Ir₇Ru (Fm3̄m, cubic), Ni incorporated on the Ir sublattice (next to 12 Ir), substitution level 1/28 by DFT-PBEsol => substitution energy 0.1 eV
Rb2ReBr6 (Fm-3m), (111) surface, 12.1 Å film by HISS (remark: not the ground state) => largest spin moment on one atom 2.346 μB
Pb₂FeLiO₆, film with its surfaces parallel to the (010) planes, thickness: approx. 8 Å, indexing: ordered cell, substitution: Hf for outermost Pb by DFT-PBEsol => net magnetic moment 0.3 μB/atom
Al₂GaB₂N₅ (Imm2, orthorhombic), (010) surface, slab thickness = 21.4 Å by sX-LDA => ionization energy 4.9 eV